{"compound": "Ga3Al2P3S3", "space_group": "Pmm2", "method": "r2SCAN", "electron effective mass along c [m₀]": 0.40, "electron effective mass along b [m₀]": 0.49, "effective mass of electrons along the crystallographic a axis [m₀]": 0.75}
{"compound": "Si2Te3S", "space_group": "Cm", "method": "r2SCAN+rVV10", "me* (2° from [100]) [m₀]": 0.37, "me* (2° from c*) [m₀]": 0.57, "electron effective mass along b [m₀]": 0.84}
{"compound": "PdAuF5", "space_group": "C2/c", "method": "r2SCAN", "me* (3° from c*) [m₀]": 0.69, "me* (3° from [100]) [m₀]": 1.9, "electron effective mass along b [m₀]": 6.4}
{"compound": "CuAlHfS4", "space_group": "Imma", "method": "r2SCAN", "effective mass of electrons along the crystallographic a axis [m₀]": 0.16, "electron effective mass along b [m₀]": 0.41, "electron effective mass along c [m₀]": 0.44}
{"compound": "2H-silver gallium oxide", "method": "r2SCAN", "electron effective mass in the ab plane [m₀]": 0.48, "electron effective mass along c [m₀]": 0.24}
{"compound": "BaLaAgO3", "space_group": "P21/m", "method": "r2SCAN", "electron m* at 6° relative to [10−1] [m₀]": 0.91, "electron effective mass along b [m₀]": 1.1, "electron m* at 23° relative to [101] [m₀]": 1.9}
{"compound": "RbMnP3O9", "space_group": "R3", "method": "r2SCAN+U", "electron effective mass in the ab plane [m₀]": 0.56, "electron effective mass along c [m₀]": 0.53}
{"compound": "InGaSeS", "space_group": "P3m1", "method": "r2SCAN+rVV10", "electron effective mass in the ab plane [m₀]": 0.18, "electron effective mass along c [m₀]": 0.19}
{"compound": "melilite-type Ba2MnSi2O7", "method": "r2SCAN+U", "electron effective mass in the ab plane [m₀]": 0.48, "electron effective mass along c [m₀]": 0.58}
{"compound": "Np2PuS6", "space_group": "Immm", "method": "r2SCAN", "effective mass of electrons along the crystallographic a axis [m₀]": 1.9}
{"compound": "BaTi2TeO8", "space_group": "C2/m", "method": "r2SCAN", "electron effective mass along b [m₀]": 1.4, "conduction-band effective mass 5° off the bc-plane normal [m₀]": 20}
{"compound": "C15H10CsNO4", "space_group": "P21", "method": "r2SCAN+rVV10", "electron effective mass along b [m₀]": 8.2, "effective mass of electrons along the crystallographic a axis [m₀]": 40}
{"compound": "C30H18N6O4S12", "space_group": "P-1", "method": "r2SCAN+rVV10", "electron m* at 9° relative to [10−1] [m₀]": 30}
{"compound": "Rb2CuVCl6", "space_group": "P-3m1", "method": "r2SCAN+U+rVV10", "electron effective mass in the ab plane [m₀]": 2.0, "electron effective mass along c [m₀]": 1.2}
{"compound": "Cs3Cd2MnBr9", "space_group": "P-3m1", "method": "r2SCAN+U+rVV10", "electron effective mass in the ab plane [m₀]": 0.23, "electron effective mass along c [m₀]": 0.25}
{"compound": "strontium zinc oxysulfide", "space_group": "Pbca", "method": "r2SCAN", "electron effective mass along b [m₀]": 0.24, "electron effective mass along c [m₀]": 0.31, "effective mass of electrons along the crystallographic a axis [m₀]": 0.39}
{"compound": "KAg3Se2", "space_group": "C2/m", "method": "r2SCAN", "electron effective mass along a direction 3° from [001] [m₀]": 0.14, "electron effective mass along b [m₀]": 0.18, "conduction-band effective mass 3° off the bc-plane normal [m₀]": 0.21}
{"compound": "NaLu(SeO4)2", "space_group": "C2/m", "method": "r2SCAN", "electron effective mass along b [m₀]": 0.46, "conduction-band effective mass 8° off the bc-plane normal [m₀]": 0.64, "electron effective mass along a direction 8° from [001] [m₀]": 0.72}
{"compound": "Cs2TeI2Br4", "space_group": "I4/mmm", "method": "r2SCAN+rVV10", "electron effective mass in the ab plane [m₀]": 0.47, "electron effective mass along c [m₀]": 0.26}
{"compound": "Ag3Br2Cl4", "space_group": "C2/m", "method": "r2SCAN+rVV10", "me* (19° from c*) [m₀]": 0.91, "electron effective mass along b [m₀]": 3.0, "me* (19° from [100]) [m₀]": 17}
{"compound": "K2ScUTe4", "space_group": "P2/m", "method": "r2SCAN+rVV10", "electron effective mass along b [m₀]": 0.28, "conduction-band effective mass 23° off the bc-plane normal [m₀]": 0.79, "electron effective mass along a direction 23° from [001] [m₀]": 1.5}
{"compound": "Fr3Sb2Cl9", "space_group": "P-3m1", "method": "r2SCAN+rVV10", "electron effective mass in the ab plane [m₀]": 1.0, "electron effective mass along c [m₀]": 0.67}
{"compound": "RbAgCoCl4", "space_group": "P21/m", "method": "r2SCAN+U+rVV10", "electron effective mass along b [m₀]": 9.8, "electron m* at 4° relative to [101] [m₀]": 20, "electron m* at 18° relative to [10−1] [m₀]": 39}
{"compound": "K2PbMgO4", "space_group": "P2/m", "method": "r2SCAN", "me* (7° from [100]) [m₀]": 0.32, "electron effective mass along b [m₀]": 0.38, "me* (7° from c*) [m₀]": 0.54}